DFT results

trigonal Hf₄S₂Se₅Te in P3m1, neutral sulfur monovacancy (site 1 of 2), 48-atom supercell by rev-vdW-DF2 → mean density of states in a window of roughly ±0.4 eV centred on E_F 0.246 states/eV per atom
rhombohedral AlZn₂Pt₄La in R3̄m, (101̄0) surface plane, 3.7-Å-thick slab by HSE (remark: doubtful: it includes the strain energy of another functional's geometry) → specific surface energy 1.32 J/m^2
trigonal Zn₅HgS₃Te₃ in P3m1, neutral tellurium self-interstitial, 36-atom supercell, referenced to the pure elements by HSE (remark: doubtful: it includes the strain energy of another functional's geometry) → E_form 2.02 eV
monoclinic La₆PSb₅ in C2/m by PET-OMat-S (machine-learned potential) → incompressibility 53 GPa